Simulation summary

We ran r²SCAN+U on ZnFe₃P₄O₁₄ (P2₁/c) and found that its spontaneous magnetization is 0.20 T.
We ran DFT-r2SCAN on Al₃GaSc₃ (Imm2) and found that its spontaneous magnetization is 0.086 T and its spin polarization P at the Fermi energy is 23 %.
When MgYGe (Pnma) is calculated with DFT-r2SCAN, the spontaneous magnetization is 0.10 T and the spin polarization P at the Fermi energy is 1 %.
When Ni₈Fe₂Si (C2/m) is calculated with DFT-r2SCAN, the spontaneous magnetization is 1.00 T and the spin polarization P at the Fermi energy is -48 %.
When In₄Cu₂Sc₃ (C2/m) is calculated with DFT-r2SCAN, the spontaneous magnetization is 0.085 T and the spin polarization P at the Fermi energy is 4 %.
When Cr₈FeZn₃Se₁₆ (R3m) is calculated with DFT-r2SCAN, the spontaneous magnetization is 0.40 T.
When MnAgCsCl₆ (P312) is calculated with r²SCAN+U+rVV10, the spontaneous magnetization is 0.12 T.
When KCeCoF6 (P-31c) is calculated with r²SCAN+U, the spontaneous magnetization is 0.29 T.
When In₂Ba₆N (Fm3̄m) is calculated with DFT-r2SCAN, the spontaneous magnetization is 0.091 T and the spin polarization P at the Fermi energy is -59 %.
We ran DFT-r2SCAN on K3CuF7 (P4/mbm) and found that its spontaneous magnetization is 0.007 T.
When V9Fe3Ga4 (Pm) is calculated with DFT-r2SCAN, the spontaneous magnetization is 0.068 T and the spin polarization P at the Fermi energy is 31 %.
We ran r²SCAN+U on NaInNpCl6 (P-31c) and found that its spontaneous magnetization is 0.12 T.
We ran DFT-r2SCAN on Mn₈La₂₁Si₇C₁₂ (Fm3̄m) and found that its spontaneous magnetization is 0.13 T and its spin polarization P at the Fermi energy is -34 %.
When Ni₃TiCa₂As₄ (P4̄m2) is calculated with DFT-r2SCAN, the spontaneous magnetization is 0.022 T and the spin polarization P at the Fermi energy is 42 %.
When Cu2RuGa (P4/mmm) is calculated with DFT-r2SCAN, the spontaneous magnetization is 0.19 T and the spin polarization P at the Fermi energy is -30 %.
We ran DFT-r2SCAN on InPt₈Fe₂ (C2/m) and found that its spontaneous magnetization is 0.60 T and its spin polarization P at the Fermi energy is -34 %.
When Pd₃Co₄ (I4/mmm) is calculated with DFT-r2SCAN, the spontaneous magnetization is 1.14 T and the spin polarization P at the Fermi energy is -62 %.
Experiment gives FeNi (Fm-3m) a saturation magnetisation of 1.6 T (nominal composition, typical value). We ran DFT-r2SCAN on FeNi (Cm) and found that its spontaneous magnetization is 1.85 T and its spin polarization P at the Fermi energy is -63 %.
We ran DFT-r2SCAN on Ni₁₅Mn₄Nb (P4/mmm) and found that its spontaneous magnetization is 1.13 T and its spin polarization P at the Fermi energy is -36 %.
When Pd₉Fe₂Ti (P4/mmm) is calculated with DFT-r2SCAN, the spontaneous magnetization is 0.61 T and the spin polarization P at the Fermi energy is -26 %.
We ran DFT-r2SCAN on VBa₂S₄ (I4/mmm) and found that its spontaneous magnetization is 0.068 T and its spin polarization P at the Fermi energy is 97 %.
We ran DFT-r2SCAN on Zn₂FeHf₈ (C2/m) and found that its spontaneous magnetization is 0.032 T and its spin polarization P at the Fermi energy is 17 %.
When NbScGe (P4/nmm) is calculated with DFT-r2SCAN, the spontaneous magnetization is 0.13 T and the spin polarization P at the Fermi energy is 26 %.
We ran r²SCAN+U on CuRuF6 (P-1) and found that its spontaneous magnetization is 0.35 T.